First-principles data

BaRh2Cu3 in #63 was studied in DFT (r2SCAN), where its E_f equals -0.06 eV atom⁻¹.
Within DFT (r2SCAN), Ru2InSn in #123 is found to have an E_f of -0.08 eV atom⁻¹.
Within r2SCAN+rVV10, Sr6AuN in #12 is found to have an E_f of -0.42 eV atom⁻¹.
Within DFT (r2SCAN), Co2CrGa in #225 is found to have an E_f of -0.06 eV atom⁻¹.
SrRh4As12 in #204 was studied in DFT (r2SCAN), where its E_f equals -0.55 eV atom⁻¹.
Within DFT (r2SCAN), Rb2Y4Cu4S9 in #12 is found to have an E_f of -1.65 eV atom⁻¹.
Within DFT (r2SCAN), CsAgO2 in #63 is found to have an E_f of -0.77 eV atom⁻¹.
CaAu4ZnGa2 in #166 was studied in DFT (r2SCAN), where its E_f equals -0.39 eV atom⁻¹.
CoNi9Zn2 in #123 was studied in DFT (r2SCAN), where its E_f equals -0.08 eV atom⁻¹.
Within r2SCAN+rVV10, Ti3VSe8 in R-3m is found to have an E_f of -1.17 eV atom⁻¹.
Within r2SCAN+rVV10, KCaAsS4 in #11 is found to have an E_f of -1.16 eV atom⁻¹.
VRhIr2 in #38 was studied in DFT (r2SCAN), where its E_f equals -0.52 eV atom⁻¹.
MnFeBr4 in #12 was studied in r2SCAN+U+rVV10, where its E_f equals -1.05 eV atom⁻¹.
V6MnGa in #38 was studied in DFT (r2SCAN), where its E_f equals -0.11 eV atom⁻¹.
CoNi2 in #12 was studied in DFT (r2SCAN), where its E_f equals 0.01 eV atom⁻¹.
Sc2Rh3In in P-3m1 was studied in DFT (r2SCAN), where its E_f equals -0.97 eV atom⁻¹.